Relaxed structures from a DFT study of an ordered monolayer of the carboxylic acid C11H5F17O2 (R-COOH → RCOO* + ½ H2, R = 1H,1H,2H,2H-perfluorodecyl) on bare θ-TaN(0001), ending in Ta

They can include metastable forms, forms that only their symmetry keeps from distorting, and reference structures, such as a clean host or a free molecule. Many lattices were held, and may come from another functional. Learned potentials proposed many of the starting structures, and made any amorphous part.

A slab (11 C, 17 F, 4 H, 15 N, 2 O and 20 Ta atoms), relaxed in rev-vdW-DF2 with the first 15 atoms held:
69
Lattice="-7.6124 1.465 0 -2.5375 -4.395 0 0 0 42" pbc="T T F"
Ta -5.075 -2.93 1
Ta -7.612 -1.465 1
Ta -2.538 -1.465 1
Ta -5.075 0 1
Ta 0 0 1
N -6.767 -2.93 2.44
N -1.692 -2.93 2.44
N -4.229 -1.465 2.44
N -6.767 0 2.44
N -1.692 0 2.44
Ta -5.075 -2.93 3.88
Ta -7.612 -1.465 3.88
Ta -2.538 -1.465 3.88
Ta -5.075 0 3.88
Ta 0 0 3.88
N -6.763 -2.932 5.328
N -1.695 -2.929 5.325
N -4.229 -1.466 5.331
N -6.764 0.003 5.325
N -1.695 -0.001 5.332
Ta -5.073 -2.928 6.794
Ta -7.613 -1.464 6.768
Ta -2.542 -1.467 6.788
Ta -5.067 0.001 6.782
Ta -0.004 0.001 6.777
N -6.764 -2.921 8.198
N -1.701 -2.938 8.191
N -4.229 -1.468 8.212
N -6.752 0.008 8.193
N -1.7 -0.008 8.234
Ta -7.609 -1.472 9.606
Ta -5.13 0.011 9.672
Ta -7.598 1.441 9.677
Ta -5.09 -2.918 9.795
Ta -2.506 -1.493 9.754
C -1.667 -0.091 11.5
H -9.556 -2.669 11.618
O -4.991 -3.329 11.711
O -2.406 -1.259 11.73
C -0.341 0 12.259
H -7.694 -0.696 12.51
F -5.263 0.232 12.567
H -2.932 -3.481 12.873
C -7.605 0.236 13.096
C -6.183 0.33 13.615
F -5.84 -1.974 14.02
H -8.295 0.161 13.952
F -8.51 -2.831 14.198
F -3.461 -0.42 14.41
C -5.812 -0.768 14.658
F -3.67 -2.871 15.401
C -4.421 -0.607 15.362
F -6.784 -0.751 15.625
C -3.995 -1.84 16.242
F -4.48 0.495 16.164
F -1.763 -1.015 16.44
F -9.308 -2.214 17.002
F -5.051 -2.211 17.021
C -2.773 -1.557 17.189
C -2.212 -2.823 17.93
F -3.167 -0.654 18.128
F -7.653 -0.461 18.349
F -3.249 -3.432 18.579
F -7.629 -3.209 18.877
C -8.706 -1.055 18.985
C -8.144 -2.307 19.739
F -1.578 -1.674 19.938
F -9.106 -2.899 20.478
F -7.158 -1.89 20.566
